First-principles data

| compound | case | method | remark | local magnetic moment on the Bi atom from Hirshfeld partitioning [μ_B] | net magnetic moment (spin) [μ_B] |
|---|---|---|---|---|---|
| isolated Bi atom on a suspended pristine 1T-SnS2 monolayer | at its energetically most favourable site | r²SCAN+rVV10 | the spin state depends on the k-mesh | 0.01 | 1 |